First-principles data

r²SCAN+D4 gives Ag6ZnGa (P4/mmm) a density of states within about 0.4 eV of the Fermi energy of 0.278 states/eV per atom.

TM predicts that TaSe2 (P-6m2) has a density of states within about 0.4 eV of the Fermi energy of 0.658 states/eV per atom.

r2SCAN meta-GGA predicts that a neutral V vacancy (13-fold site) in V3Pd2 (I4/mmm) (25-atom cell) has a density of states within about 0.4 eV of the Fermi energy of 0.911 states/eV per atom.

HSE12s predicts that W6PtNi (P4/mmm) has a density of states within about 0.4 eV of the Fermi energy of 0.628 states/eV per atom.

GFN1-xTB (tight binding) gives NbW2S3Se3 (P3m1) a density of states within about 0.4 eV of the Fermi energy of 0.345 states/eV per atom.

DFT (PBEsol) predicts that Mg5PbNb2Ir8 (Cmmm) (middle pair) (remark: doubtful: the average over energy may be far from the value at the Fermi level itself, and can even change the other way) has a density of states within about 0.4 eV of the Fermi energy of 0.403 states/eV per atom.

HISS predicts that Mn substituting for Fe (next to 3 Co, 6 Fe and 3 Ni) in Fe2Co5Ni3 (P3m1) (25% Mn) has a density of states within about 0.4 eV of the Fermi energy of 0.267 states/eV per atom, a spin polarization ratio near the Fermi energy of -26.89 %, a total spin magnetic moment of the cell of 36.22 Bohr magnetons and a maximum spin magnetic moment on a single atom of 3.705 Bohr magnetons.

HSE12s predicts that Sr2Au3Bi (Fmmm) has a density of states within about 0.4 eV of the Fermi energy of 0.252 states/eV per atom.

TM gives Cu-site Au in Y2PdCuAl4 (Amm2) (1 in 4) a density of states within about 0.4 eV of the Fermi energy of 0.337 states/eV per atom.

DFT (PBEsol) predicts that Ru6CuRhAl16 (C2/m) has a density of states within about 0.4 eV of the Fermi energy of 0.265 states/eV per atom and an energy of mixing ΔE_mix (reference states: Ru3CuAl8 and Ru3RhAl8, both in space group Immm) of -3.602 meV per atom.

r²SCAN+SOC gives PdAu3Ag5Sn3 (P3m1) a density of states within about 0.4 eV of the Fermi energy of 0.330 states/eV per atom.

r2SCAN meta-GGA predicts that Mo-site W (site 1 of 3) in HfMoN2 (P312) (1 in 9) has a density of states within about 0.4 eV of the Fermi energy of 0.314 states/eV per atom.

r2SCAN meta-GGA predicts that V5RuGe2 (P-4m2) has a density of states within about 0.4 eV of the Fermi energy of 0.565 states/eV per atom.

HSE06 hybrid DFT predicts that PtZn3 (Pm-3m) has a density of states within about 0.4 eV of the Fermi energy of 0.234 states/eV per atom.

MS-PBEl predicts that ScHfZr6 (P-6m2) has a density of states within about 0.4 eV of the Fermi energy of 0.917 states/eV per atom.

DFT (PBEsol) predicts that a neutral Hf vacancy defect in Hf2CrRh (P4/mmm) (32-atom cell) has a density of states within about 0.4 eV of the Fermi energy of 0.788 states/eV per atom, a spin polarization ratio near the Fermi energy of -41.95 %, a total spin magnetic moment of the cell of 10.58 Bohr magnetons and a maximum spin magnetic moment on a single atom of 1.569 Bohr magnetons.

r2SCAN meta-GGA predicts that IrNi (R-3m) has a density of states within about 0.4 eV of the Fermi energy of 1.349 states/eV per atom.

WC gives ordered Ta0.75Nb0.25W (I4mm) a density of states within about 0.4 eV of the Fermi energy of 0.701 states/eV per atom.

r2SCAN meta-GGA predicts that Ga-site Sn (12-fold site) in ScPt2Ga7 (Fmmm) (1 in 21) has a density of states within about 0.4 eV of the Fermi energy of 0.258 states/eV per atom.

WC gives AgCu15Al4 (P4/mmm) a density of states within about 0.4 eV of the Fermi energy of 0.316 states/eV per atom.

HSE06 hybrid DFT predicts that Fe-site Co (site 4 of 6) in MnFe6Pt3Ni4 (P4mm) (16.7% Co) (remark: doubtful: it relaxed to a cell whose proportions differ from the given one's by over 8%) has a density of states within about 0.4 eV of the Fermi energy of 0.292 states/eV per atom, a spin polarization ratio near the Fermi energy of -28.38 %, a total spin magnetic moment of the cell of 27.72 Bohr magnetons and a maximum spin magnetic moment on a single atom of 4.220 Bohr magnetons.

DFT (PBEsol) predicts that La2Lu2Co2Sn5 (Cm) has a density of states within about 0.4 eV of the Fermi energy of 0.686 states/eV per atom and an energy of mixing ΔE_mix (reference states: Lu4Co2Sn5 and La4Co2Sn5, both in space group C2/m) of 21.62 meV per atom.

DFT-LDA gives KRbCo4Se4 (Cmmm) a density of states within about 0.4 eV of the Fermi energy of 0.941 states/eV per atom, a spin polarization ratio near the Fermi energy of 18.47 % and a maximum spin magnetic moment on a single atom of 0.681 Bohr magnetons.

DFT (PBEsol) predicts that Mg-site Au in MgRh4Zn2In (P4/mmm) (1 in 4) has a density of states within about 0.4 eV of the Fermi energy of 0.555 states/eV per atom.